GaB₅N₃P₃ (P3m1), at 4.5 gigapascals by DFT (LDA) => electronic DOS in a window of about ±0.4 eV centered on the Fermi energy 0.102 states/eV per atom
Ta₆AsP₅ (P6̄2m), +1% strain applied along the [0001] axis by DFT-PBE => electronic DOS in a window of about ±0.4 eV centered on the Fermi energy 0.323 states/eV per atom
Mo3CrN4 (C2/m), at 10 GPa by DFT-PBEsol => electronic DOS in a window of about ±0.4 eV centered on the Fermi energy 0.524 states/eV per atom
FeB-type zirconium monosilicide by RPBE => electronic DOS in a window of about ±0.4 eV centered on the Fermi energy 0.331 states/eV per atom
TiNiSi-type MnCoSi by DFT-PBE => electronic DOS in a window of about ±0.4 eV centered on the Fermi energy 0.650 states/eV per atom, spin polarization near EF -25.19 %, largest on-site spin moment 2.929 Bohr magnetons [expt.: ordered moment = 3 μB (TiNiSi type, for Mn, approximate)]
KEuPd₅Cu₅ (Cmm2), biaxially strained by +0.75% in the (001) plane by DFT-PBEsol (remark: doubtful) => electronic DOS in a window of about ±0.4 eV centered on the Fermi energy 0.739 states/eV per atom, spin polarization near EF 54.32 %
Fe₂PtPdNi₈ (P2/m), biaxially strained by +1% in the (001) plane by DFT-PBE => electronic DOS in a window of about ±0.4 eV centered on the Fermi energy 1.105 states/eV per atom, spin polarization near EF -58.84 %, largest on-site spin moment 2.967 Bohr magnetons, E_strain 2.252 meV per atom, average of the two in-plane principal stresses (tension taken as positive) 3.206 GPa
HgBa2Ca2Cu3O8 (P4/mmm), +1.5% biaxial strain in the (100) plane, other dimensions held by DFT-PBEsol => electronic DOS in a window of about ±0.4 eV centered on the Fermi energy 0.148 states/eV per atom, E_strain 3.706 meV per atom, average of the two in-plane principal stresses (tension taken as positive) 2.903 GPa
HfTi7Si7Ge (Pm) by DFT-PBE => electronic DOS in a window of about ±0.4 eV centered on the Fermi energy 0.408 states/eV per atom
Hf₂WTiO₈ (Cmmm) by DFT (LDA) (remark: doubtful) => electronic DOS in a window of about ±0.4 eV centered on the Fermi energy 0.511 states/eV per atom
orthorhombic silver(II) fluoride, -1% strain applied along the [100] axis by DFT (LDA) => electronic DOS in a window of about ±0.4 eV centered on the Fermi energy 0.595 states/eV per atom
SrPb₃ (Pm3̄m) by DFT-PBEsol => electronic DOS in a window of about ±0.4 eV centered on the Fermi energy 0.474 states/eV per atom